First-principles data

a shorted capacitor of wurtzite Al0.75Sc0.25N (0001) between Zr-ended ZrN(111) electrodes, 8 cation planes thick, ordered alloy with zigzag chains of the rarer cation, rock-salt ZrN strained to fit the film, abrupt single-domain model
functional: r2SCAN+rVV10
remark: not checked against measurements; a band edge is near the Fermi level in r2SCAN+rVV10, so carriers may spill into the film
out-of-plane polarization at the film center normalized to the bulk value: 104 %

3C-SiC in F$\bar{4}$3m, Nb atom occupying a C lattice site (Nb$_\text{C}$)
functional: DFT-r2SCAN
QTAIM charge of the Nb atom with the defect in the +3 charge state: 0.96 e
QTAIM charge of the Nb atom with the defect in the +2 charge state: 0.53 e
QTAIM charge of the Nb atom with the defect in the +1 charge state: 0.18 e

MoO$_2$I/Mo(110) adsorption system
functional: rev-vdW-DF2
remark: this method missed its lab check; a bond is so stretched that an adsorbate may be little more than its pieces; some starts fell apart, so it may be short-lived
surface binding energy of the adsorbate, E$_b$ (negative if bound): -6.31 eV
formation energy relative to Mo(s), HI(g), H$_2$O(g) and H$_2$(g): -4.56 eV

LuSi in Cmcm, 0.2 at.% excess Lu
functional: PBEsol + dilute-defect thermodynamics
remark: the same calculation in r2SCAN missed its lab check on diffusion in compounds
effective activation energy of Lu vacancy diffusion along the c axis at 300 °C (formation + migration): 6.29 eV
effective activation energy of Si vacancy diffusion along the c axis at 300 °C (formation + migration): 1.26 eV
apparent c-axis diffusion activation energy at 300 °C, Lu antisite–vacancy complex mechanism, formation plus migration: 2.23 eV
effective activation energy for divacancy-mediated diffusion along the c axis at 300 °C (formation + migration): 5.01 eV
effective activation energy of Lu interstitial diffusion along the c axis at 300 °C (formation + migration): 5.79 eV
effective activation energy of Si interstitial diffusion along the c axis at 300 °C (formation + migration): 5.98 eV

diamond cubic Si in Fd-3m, Au on Si's site next to interstitial F, charge +1, spin 1/2, about Cs symmetry, nucleus: Si with 4 Si at 2.34 to 2.35 Å, 3.72 Å from the atom with the most spin
functional: r2SCAN on HSE06 geometries
remark: the isotropic part lacks core polarization
²⁹Si Fermi contact term: -41.3 MHz
A$_{dip}$(²⁹Si) (A∥ = A$_{iso}$ + 2A_dip): -6.83 MHz

the reaction CCHCHCHC* → CHCHCHC* + C* on Rh(111) precovered with 6.0 O per nm², 1.01 nm² cell
functional: rev-vdW-DF2
remark: this method missed its lab check on clean surfaces' barriers
forward activation barrier from the adsorbed reactant: 1.79 eV
reverse reaction barrier with respect to separately adsorbed products: 0.74 eV
transition-state energy relative to that on the clean surface, both referenced to the gas phase: 0.99 eV

interstitially incorporated O$_2$ molecule in underdense amorphous InGaZnO$_4$ (density 5.53 g cm⁻³), charge -2, as a peroxide ion, with O bonded to In at 2.19 Å, In at 2.21 Å, and O bonded to Zn at 1.99 Å, Zn at 2.15 Å
functional: DFT-r2SCAN
remark: a learned potential made the glass
d_O–O: 1.482 Å
ω$_{max}$ of the defect (harmonic, host fixed): 875 cm⁻¹
mean QTAIM charge of those O atoms: -0.71 e

gaseous CuCp, name: (cyclopentadienyl)copper
functional: r2SCAN-D4//ωB97X-D3(BJ)
remark: not checked against measurements
vertical ionization energy: 7.44 eV
IE_ad: 7.34 eV
vertical electron affinity (VEA): 1.00 eV

H-terminated Ge$_{0.875}$Sn$_{0.125}$(001)-(2×1) apart from the reaction site, pseudomorphically strained to Ge (−1.9%), reaction Ge2H6(g) → GeH3* + GeH3* (dissociative adsorption) at the two atoms of one dimer (bare Ge and bare Ge), surface supercell of 2.56 nm²
functional: RPBE//r2SCAN+rVV10
remark: r2SCAN+rVV10 missed its lab check on barriers; one random arrangement of the alloy
forward reaction barrier from the adsorbed state: 0.74 eV
relative energy of the transition state (zero = separated reactants): 1.01 eV
activation energy of the reverse reaction: 2.05 eV
overall barrier height, largest energy difference between any state and a later, higher one: 1.01 eV

Na interstitial in a-TiO$_2$, q = +1 e, averaged over the simulation cells
functional: DFT-r2SCAN
remark: not checked against measurements; a learned potential made the glass
migration barrier over 10 Å from the lowest-energy site: 2.51 eV

the gas-phase dissociative electron attachment e⁻ + SiH3OO → SiH3O⁻ + O, parent molecule: silylperoxyl radical
functional: PBE0-D3(BJ)//ωB97X-D3(BJ)
remark: not checked against measurements
thermochemical threshold E$_{th}$(0 K): -0.39 eV

amorphous In-Ga-Zn oxide (In:Ga:Zn = 4:2:3), O atom (bonded to 2 In and 1 Zn at 1.94 to 2.06 Å), defect-free, quenched sample 5
functional: HSE06 on r2SCAN geometries
remark: such values missed their lab check; a learned potential made the glass; the sign means little, as η is near 1
nuclear quadrupole coupling constant C_Q of ¹⁷O: -5.76 MHz

adsorbate-free W (110) facet, surface W atom (bonded to H and 10 W, and to C and Ga of the adsorbate; 0.1 Å above the adsorbate-free surface's top heavy atom) beside reacted GaMe3 (split into CH3Ga (on W) and 2 × CH3 (on W)), surface concentration Γ = 0.88 nm⁻²
functional: r2SCAN on r2SCAN+rVV10 geometries
remark: other products may be lower
ground-state Bader charge of W: 0.19 e
final-state Bader charge of W, including the core-hole charge: -0.40 e

a-SiO$_2$ with an OH site density of 4.1 sites/nm², (1,3-cyclohexadiene)(p-cymene)ruthenium adsorbed on a full inhibitor layer of (dimethylamino)trimethylsilane (bound by SiMe3(NMe2) + H* → SiC3H9* + C2H7N; 2.8 per nm²), supercell area of 1.45 nm²
functional: transition-state theory on HSE06-D3(BJ)//r2SCAN+rVV10
remark: not checked against measurements; one patch of a glass that a learned potential made; the slab has a lower form; with estimated vibrations
common logarithm of k$_{des}$ in s⁻¹ for the molecularly adsorbed species leaving intact at 150 °C: 11.6
common logarithm of k$_{des}$ in s⁻¹ for the molecularly adsorbed species leaving intact at 250 °C: 13.0

cubic RuAl intermetallic in Pm$\bar{3}$m, Nb atom occupying a Ru lattice site (Nb$_\text{Ru}$)
functional: LAK + defect scattering theory
remark: not checked against measurements; may not be converged with the cell's size
residual resistivity increase per at.% of defects, dilute limit: 6.54 μΩ cm per at.%

amorphous ternary oxide containing indium and zinc in a mole ratio of 5 to 1, In atom (neighbours O at 2.05, 2.09, 2.11, 2.18 and 2.23 Å; nearest metal In at 3.26 Å; 2.74 Å from the defect) at an O vacancy (charge +1; the missing O was bonded to 3 In and 1 Zn; nearest metals In at 1.7 Å, Zn at 2.4 Å, In at 2.7 Å, In at 2.9 Å and In at 2.9 Å)
functional: HSE06 on r2SCAN geometries
remark: not checked against measurements; a learned potential made the glass; it may ionize in a larger cell; this method's Ga and In couplings were 30 to 70% too small in two measured radicals; the isotropic part lacks core polarization; this form is never the stable one in HSE06
isotropic hyperfine parameter a for In-115: 294 MHz
¹¹⁵In hyperfine coupling tensor principal component (smallest in magnitude): 284 MHz
¹¹⁵In A-tensor principal value (middle by absolute value): 284 MHz
principal ¹¹⁵In hyperfine coupling constant of greatest magnitude: 315 MHz

unmodified HfO$_2$(001) in the monoclinic phase, ordered monolayer of the thiol C12H26S (R-SH → RS* + H*, R = dodecyl, H* on a surface anion), surface density 3.79 molecules per nm², 1 in each cell
functional: BEEF-vdW on rev-vdW-DF2 geometries
remark: not checked against measurements
SAM formation energy per molecule vs the unfunctionalized surface and gas-phase precursor (negative if exothermic): -1.68 eV

the gas-phase dissociative electron attachment e⁻ + MeOCH2CH2OMe → CH3OCHCH2OCH3⁻ (as loosely held pieces) + H, parent molecule: 1,2-dimethoxyethane
functional: B2GP-PLYP-D3(BJ)//ωB97X-D3(BJ)
remark: not checked against measurements
thermochemical threshold E$_{th}$(0 K): 2.62 eV

C in Fd-3m, interstitial Si, charge -1, 1 unpaired electron, no free-carrier scattering
functional: PBEsol (partly with r2SCAN force constants) + T-matrix and Boltzmann transport
remark: the same calculation in r2SCAN missed its lab check on dopants that give free carriers; leaves out scattering by the defect's spin or reorientation; from a small supercell, whose images affect the defect strongly
lattice thermal conductivity κ$_L$ (300 K, 1e17 defects/cm³): 2290 W/mK
κ$_L$ at room temperature with 1 × 10¹⁸ defects/cm³: 2110 W/mK
k$_L$ (300 K, defect conc. 1e19 cm⁻³): 1390 W/mK
phonon thermal conductivity at room temperature and a defect density of 1 × 10²⁰ cm⁻³: 498 W/mK

amorphous Al2O3 with 7.2 OH per nm², reaction [C2H3O2]* + Mo(C6H6)2 → [C2H3O2]Mo(C6H6)* + C6H6 at a full inhibitor layer of acetic acid (bound by AcOH + OH* → C2H3O2* + H2O; 5.4 per nm²), less one molecule per cell,, 1.11 nm² cell
functional: r2SCAN+rVV10
remark: not checked against measurements; a structure isn't fully relaxed; one patch of a glass that a learned potential made; the reference layer relaxed to a lower form; the slab has a lower form
reaction energy between isolated reactants and isolated products: 1.08 eV

amorphous MoO3 with 4.1 OH per nm² (a model of molybdenum's native oxide), H2O adsorbed on a full inhibitor layer of acetylacetone (enol) (bound by Hacac + OH* → C5H7O2* + H2O; 4.1 per nm²), 1.46 nm² cell
functional: r2SCAN+rVV10
remark: this method missed its lab check on layers' densities and losses; includes a rearrangement of the surface; one patch of a glass that a learned potential made; the inhibitor has turned some surface atoms into loose molecules, and may etch
molecular adsorption energy (negative if bound): -0.91 eV

N vacancy near the SiO$_2$/Si$_3$N$_4$ interface, d = 3.6 Å from interface 2 into a-Si$_3$N$_4$, local coordination 3 × Si
functional: TASK
remark: one site in one model; the same calculation in HSE06 missed its lab check
E(0/-1) − E$_V$, with E$_V$ of amorphous Si$_3$N$_4$: 2.67 eV

Ta_2 on clean Ge(100)-p(2×2) with buckled dimers, lowest-energy isomer located, incl. any surface reaction
functional: r2SCAN+rVV10
remark: this method missed its lab check; may include a change of the surface itself; it reacts with the surface, and a lower structure may well be missing
energy gain per atom on clustering of isolated adatoms (positive if clustering is favourable): 0.15 eV
excess energy per atom relative to the bulk metal: 1.37 eV
binding energy per atom relative to free atoms (positive = bound): 6.94 eV

cubic RhAl intermetallic in Pm$\bar{3}$m, slip by 1/2[1-11] on (110), ε$_{zz}$ = −3% (z ∥ plane normal), enthalpy at the corresponding fixed σ$_{zz}$
functional: DFT-r2SCAN
remark: not checked against measurements
maximum restoring stress, relaxation along the plane normal only: 16.73 GPa
generalised stacking fault energy at complete slip, with relaxation restricted to the normal direction: 1673 mJ/m²

gas-phase reaction HfEt → Hf + Et
functional: ωB97M(2)//PBE0-D3(BJ)
remark: not checked against measurements; spin-orbit coupling is treated only roughly
bond strength as the dissociation enthalpy at T = 298 K: 232.1 kJ mol⁻¹

the reaction CH3CH(CH2)O* → CH3CH(CH)O* + H* on Si/Ti-terminated C54-TiSi2(131) (axes a < b < c)
functional: harmonic transition-state theory on optB88-vdW//rev-vdW-DF2
remark: the same calculation in rev-vdW-DF2 missed its lab check on barriers
log10 of the forward rate coefficient in s⁻¹ at 200 °C: 4.2
log10 of the forward rate coefficient in s⁻¹ at 300 °C: 5.7
log10 of the forward rate coefficient in s⁻¹ at 400 °C: 6.8
lg(k$_{rev}$/s⁻¹) at 300 °C, site-normalised, unit coverages: 7.9

HF on bare tetragonal rutile SnO$_2$(110), coverage 0.78 per nm², reacted: split into F (on Sn) and H (on O), 1 F-H bond opened
functional: r2SCAN+rVV10
QTAIM net charge on the adsorbate's original atoms: -0.10 e
change in vacuum level on adsorption: 0.03 eV

the aqueous cleavage of the Si-Si bond of Si(SiH3)F2-SiH3 (a cluster model of silicon) by HF2⁻, 3 further explicit waters, etchant at 1 mol/L, associative path
functional: LC-ωPBE-D3(BJ)/SMD//B3LYP-D4
remark: this method missed its lab check
relative Gibbs energy of the post-reaction complex (25 °C, separated reactants as zero): -123.8 kJ mol⁻¹

Σ3 (110) twist grain boundary in rock-salt TiC
functional: DFT-r2SCAN
shortest carbon-carbon distance: 1.47 Å
smallest distance between an carbon atom and any titanium atom: 1.98 Å
shortest titanium-titanium distance: 2.76 Å

3C-Ag, substitutional Ru atom (Ru$_\text{Ag}$)
functional: DFT-PBEsol
remark: this method missed its lab check
ΔE^f (hydrostatic, ΔV/V$_0$ = -1.5%): -40 meV
ΔE^f (hydrostatic, ΔV/V$_0$ = +1.5%): 40 meV
change in defect formation energy at -2% biaxial strain in the (111) plane: -37 meV
change in defect formation energy at +2% biaxial strain in the (111) plane: 92 meV
formation energy relative to the unstrained crystal at -1% strain under [100] uniaxial stress: -4 meV
formation energy relative to the unstrained crystal at +1% strain under [100] uniaxial stress: 4 meV

W substituting for Si at the (211) twin boundary in C11b WSi2, one antisite atom per 0.85 nm²
functional: DFT-PBEsol
remark: not checked against measurements
Rice-Wang embrittlement energy per antisite atom, negative if embrittling, antisite atom at the most stable site of either fracture surface: 0.31 eV

extra Co atom in amorphous fluorosilicate glass (SiOF) with 7% F, ε$_F$ = E$_g$/2, referenced to the VBM
functional: DD-PBE0 on r2SCAN geometries
remark: not checked against measurements; the glass is a bond-switching model
energetically favored charge state: 1 e